formula  system  functional  remark  ΔE = E_final − E_initial [eV]
a Si dangling bond (backed by three C) near the interface of Al2O3 on 4H-SiC(0001)  0.8 Å into the 4H-SiC from interface 1, the Si face, (0001), of 4H-SiC against Al2O3, total charge 0, reaction: Si• + HCl → Si-Cl + H  HISS  one path at one site in one model; the start was held apart, and is no minimum; the path dips below its end; not checked against measurements  -0.78
a Ga dangling bond (backed by three N) near the interface of SiO2 on the polar faces of Al0.25Ga0.75N  0.6 Å into the Al0.25Ga0.75N from interface 1, the metal face, (0001), of Al0.25Ga0.75N against SiO2, total charge 0, reaction: among the atoms of Ga• + H2O, a step that breaks Ga-O and O-H and forms Al-O, Ga-H, Ga-O and Ga-O  r2SCAN+rVV10  one path at one site in one model; may include a change elsewhere in the stack; the reactants have a lower arrangement; the products have a lower arrangement; not checked against measurements  1.52
O vacancy near the interface of SiO2 on the polar faces of 4H-SiC  1.2 Å into the amorphous SiO2 from interface 2, the C face, (000-1), of 4H-SiC against SiO2, total charge 0, reaction: among the atoms of Si-Si + H2, a step that breaks H-H and forms Si-H and Si-H  r2SCAN+rVV10  one path at one site in one model; not checked against measurements  -1.98
GeO2/Ge(001) interface with a nearby oxygen vacancy  0.6 Å into the amorphous GeO2 from interface 1, total charge 0, reaction: among the atoms of Ge-Ge + NH3, a step that breaks N-H and forms Ge-H  RPBE  one path at one site in one model; an end point may not be fully relaxed; the path dips below its start; not checked against measurements  0.18
threefold-coordinated Ge atom with one dangling bond and three Ge neighbours, near the interface between SiO2 and Ge(001)  1.1 Å into the Ge from interface 2, total charge 0, reaction: Ge• + HF → Ge-F + H  r2SCAN+rVV10  one path at one site in one model; not checked against measurements  1.81
V_N near the a-Al2O3/a-Si3N4 interface  0.3 Å into the amorphous Si3N4 from interface 1, total charge +1, reaction: among the atoms of the N vacancy + H2, a step that breaks Si-Si, Al-O, Al-O and H-H and forms Si-H, Si-H, Al-O and Al-H  HSE06  one path at one site in one model; not checked against measurements  -0.49
a regular Si-O bond near the interface of HfO2/SiO2 on Si(110)  1.0 Å into the amorphous SiO2 from interface 1, the upper (110) face of Si against SiO2, total charge 0, reaction: among the atoms of Si-O + H2, a step that breaks H-H and forms O-H and Si-H  r2SCAN+rVV10  one path at one site in one model; may include a change elsewhere in the stack; the reactants have a lower arrangement; not checked against measurements  0.96
an O vacancy near the interface of SiO2 on the polar faces of GaN  3.0 Å into the amorphous SiO2 from interface 1, the Ga face, (0001), of GaN against SiO2, total charge 0, reaction: among the atoms of Si-Si + a free H atom, a step that breaks Ga-O and forms Si-H  r2SCAN+rVV10  one path at one site in one model; the start was held apart, and is no minimum; not checked against measurements  -0.61
normal Si-N bond in the near-interface region of Si3N4 on the polar faces of Al0.25Ga0.75N  1.1 Å into the amorphous Si3N4 from interface 2, the N face, (000-1), of Al0.25Ga0.75N against Si3N4, total charge 0, reaction: Si-N + H2O → Si-OH + H-N  RPBE  one path at one site in one model; the bonds that change differ from those named; an end point may not be fully relaxed; may include a change elsewhere in the stack; the path dips below its end; not checked against measurements  0.44